Calculated properties

[r2SCAN meta-GGA] rhombohedral PrAlO3, (11-20) face, 5.3 Å film (remark: doubtful: it includes the strain energy of another functional's geometry): surface energy = 1.22 J/m²
[MS-B86bl] L21 Ni2CuSb, (110) face, 10.4 Å film (remark: doubtful: it includes the strain energy of another functional's geometry): surface energy = 1.12 J/m²
[PET-OMat-S (machine-learned potential)] Pb3Se2Te (space group P-3m1, trigonal), (11-20) face, 8.8 Å film: surface energy = 0.22 J/m²
[DFT (PBEsol)] LaNiAgSi2 (space group P4/nmm, tetragonal), (100) face, 6.3 Å film: surface energy = 1.58 J/m²
[PET-MAD-S 1.6 (machine-learned potential)] CaBi (space group P4/mmm, tetragonal), (110) face, 5.2 Å film: surface energy = 0.56 J/m²
[DFT (PBEsol)] Rh3In (space group I4/mmm, tetragonal), (100) face, 3.9 Å film: surface energy = 1.96 J/m²
[DFT (PBEsol)] Ru2CuAl3 (space group P4/nmm, tetragonal), (100) face, 8.5 Å film: surface energy = 2.02 J/m²
[r2SCAN meta-GGA] Zn2OS (space group I-42d, tetragonal), (110) face, 7.0 Å film: surface energy = 0.70 J/m²
[DFT (PBEsol)] VPd5Au2 (space group I4/mmm, tetragonal), (100) face, 9.8 Å film: surface energy = 1.82 J/m²
[PET-OMAD-S (machine-learned potential)] MgAg3ZnGa (space group P2_1/m, monoclinic), (001) face, 8.9 Å film: surface energy = 0.82 J/m²
[DFT (PBEsol)] La3Au2As4 (space group C2/m, monoclinic), (110) face, 7.9 Å film: surface energy = 0.89 J/m²
[DFT (PBEsol)] IrO3 (space group R-3c, rhombohedral), (11-20) face, 7.2 Å film: surface energy = 0.97 J/m²
[HSE06 hybrid DFT] CoGa2Al6 (space group Immm), (001) surface, 6.2 Å film (remark: doubtful: it includes the strain energy of another functional's geometry): surface energy = 0.96 J/m²
[DFT-LDA] Ti3VC2Sb2 (space group P3m1, trigonal), (11-20) face, 4.8 Å film (remark: doubtful: it includes the strain energy of another functional's geometry): surface energy = 2.13 J/m²
[PET-MAD-S 1.6 (machine-learned potential)] TlF3 (space group Pnma, orthorhombic), (010) face, 7.1 Å film: surface energy = 0.31 J/m²
[SOGGA] WPt2Cu (space group P4/mmm), (110) surface, 5.9 Å film (remark: doubtful: it includes the strain energy of another functional's geometry): surface energy = 2.90 J/m²
[DFT (PBEsol)] BaOsCoO6 (space group P312, trigonal), (11-20) face, 10.2 Å film: surface energy = 0.79 J/m²
[DFT (PBEsol)] Cu3Au-type CrPt3, (311) face, 7.0 Å film: surface energy = 2.50 J/m²
[r2SCAN meta-GGA] PdAuAgIn (space group I-4m2, tetragonal), (100) face, 8.3 Å film: surface energy = 1.02 J/m²
[r2SCAN meta-GGA] Y3ScC2Se2 (space group P3m1, trigonal), (11-20) face, 5.5 Å film: surface energy = 1.53 J/m²
[r²SCAN+SOC] CsClF6 (space group R-3, rhombohedral), (11-20) face, 7.9 Å film (remark: doubtful: it includes the strain energy of another functional's geometry): surface energy = 0.08 J/m²
[r2SCAN meta-GGA] SmScSi (space group I4/mmm), (100) surface, 4.2 Å film: surface energy = 1.01 J/m²
[r²SCAN+rVV10] Al3As2Sb (space group Pmn2_1, orthorhombic), (010) face, 12.4 Å film (remark: doubtful: it includes the strain energy of another functional's geometry): surface energy = 0.78 J/m²
[PET-MAD-S 1.6 (machine-learned potential)] Ag2SnSSe2 (space group Cmc21), (010) surface, 10.9 Å film: surface energy = 0.25 J/m²
[HSE06 hybrid DFT] La2GaAl5 (space group Amm2, orthorhombic), (010) face, 6.6 Å film (remark: doubtful: it includes the strain energy of another functional's geometry): surface energy = 1.25 J/m²
[DFT (PBEsol)] Y2Ni2Cu3 (space group C2/m, monoclinic), (100) face, 8.8 Å film: surface energy = 1.25 J/m²
[PET-MAD-S 1.6 (machine-learned potential)] Ag2CdGeS4 (space group I-42m, tetragonal), (100) face, 8.4 Å film: surface energy = 0.74 J/m²
[BEEF-vdW] Ag4CuS2 (space group R-3m, rhombohedral), (0001) face, 14.2 Å film: surface energy = 0.19 J/m²
[AM05] RuPtAl4 (space group R-3m, rhombohedral), (11-20) face, 6.2 Å film (remark: doubtful: it includes the strain energy of another functional's geometry): surface energy = 1.56 J/m²
[r2SCAN meta-GGA] YSc2N3 (space group Pmmn, orthorhombic), (100) face, 6.5 Å film: surface energy = 2.43 J/m²
[vdW-DF] HfNbN2 (space group Pbcm, orthorhombic), (110) face, 8.0 Å film (remark: doubtful: it includes the strain energy of another functional's geometry): surface energy = 2.40 J/m²
[DFT (PBEsol)] LaAgOSe (space group P4/nmm, tetragonal), (100) face, 10.2 Å film: surface energy = 0.89 J/m²